DFT results

PBEsol ΔSCF on r²SCAN+rVV10 geometries gives a surface Ga atom (bonded to 3 N, and to C of the adsorbate; 0.1 Å above the adsorbate-free surface's top heavy atom; one of 2 alike) beside reacted GaMe3 (split into CH3Ga (on Ga and N) and 2 × CH3 (on Ga)) on pristine GaN (10-10) facet (adsorption density 1.01 nm⁻²) (remark: its lab check passed, but had no case like this; other products may be lower) a Ga 2p3/2 core-level shift with respect to the substrate line of -0.03 eV.
HSE06 ΔSCF on r²SCAN+rVV10 geometries predicts that a Ga atom (in C2H6Ga; bonded to 2 C, and to 2 O of the surface) of reacted GaMe3 (split into C2H6Ga (on O) and CH3 (on Ga)) on bare β-Ga2O3(010) (coverage 0.73 per nm²) (remark: not checked against measurements; the surface is metastable, as it has a lower form; other products may be lower) has a Ga 2p3/2 XPS chemical shift vs. Ga bonded to 3 C in gas-phase TMGa of -0.22 eV.